crystal & space group & system & functional & average nearest-neighbor distance [angstrom] & slab thickness between the outermost nuclei [angstrom] & shortest nearest-neighbor distance [angstrom] \\
\hline
NiAl6 & R-3m, #166 & (11-20) face, 7.1 Å thin film & DFT-PBEsol & 2.595 & 5.654 & 2.319 \\